rhombohedral Sb (R-3m), (0001) surface, 14.7 Å film by DFT-PBEsol → density of states within about 0.2 eV of the Fermi level 0.124 states/eV per atom
ordered Ge₀.₅Si₀.₅C (P4̄m2, #115), In_Ge, sublattice concentration 1/8 by DFT-r2SCAN (remark: doubtful) → net spin moment of the cell 0.374 μB, largest spin moment on one atom 0.031 μB
HfZrAs₂Br₂ (P2/m, #10), two-dimensional structure, 1 ML by DFT (LDA) (remark: doubtful: it includes the strain energy of another functional's geometry) → energy of formation -0.94 eV/atom
GaNbO4 (Cmmm), (010) surface, 6.7 Å film by DFT-r2SCAN → ionization energy 7.56 eV
HfTiSnSiO₈ (I4̄m2, #119) by SevenNet-0+D3(BJ) (machine-learned potential) (remark: doubtful: the cell and its end members may not have kept one structure) → energy of mixing from Hf2SnSiO8 and Ti2SnSiO8 in the I-4m2 structure -16.16 meV/atom
boron phosphide (I4̄m2, #119), V_B⁰, biaxially strained by +1.6% in the (001) plane, cell of 32 atoms by DFT-PBE (remark: doubtful) → net spin moment of the cell 0.230 μB, largest spin moment on one atom 0.021 μB
Li₂PdO₂ (010) (Immm, #71), film 7.6 angstroms in thickness by DFT-r2SCAN → ionization energy 4.22 eV
Ti₃AlC (R3̄m, #166), P_C, sublattice concentration 1/7 by PET-MAD-S 1.6 (machine-learned potential) → substitution energy 1.28 eV
TaSi₅Ge₆ (P4̄m2, #115), Si_Ge⁰ (site 1 of 3), calculated in a cell of 24 atoms by DFT-PBEsol → density of states within about 0.4 eV of the Fermi level 0.332 states/eV per atom
Zn₂SnGeO₆ (R3, #146), In_Ge, sublattice concentration 1/4 by DFT-PBE → calculated widest gap near the Fermi level 1.140 eV, calculated gap between filled and empty levels 0.000 eV
ordered ZnS₀.₇₅Se₀.₂₅ (010) (Cm, #8), film 9.6 angstroms in thickness by Stillinger-Weber (force field) → surface energy 1.10 J/m2
Zn₃SSe₂ (100) (Cmc2₁, #36), film 17.6 angstroms in thickness by DFT-PBEsol → electron affinity 3.90 eV
Ba₂SeSO₆ (Pm, #6) by DFT-PBEsol → mean electronic relative permittivity 3.387, long-wavelength refractive index (mean over directions) 1.840
rock salt scandium nitride (001) (Fm3̄m, #225), film 4.5 angstroms in thickness by PET-MAD-S 1.6 (machine-learned potential) → surface energy 1.40 J/m2
YScGa₂N₄ (P2/m, #10) by PBE0 → calculated band gap 3.29 eV
Y₃BiO₄Cl₄, two-dimensional structure by MACE-MPA-0 (machine-learned potential) (remark: doubtful: the cell and its end members may not have kept one structure) → energy of mixing from BiOCl and YOCl as such sheets 2.583 meV/atom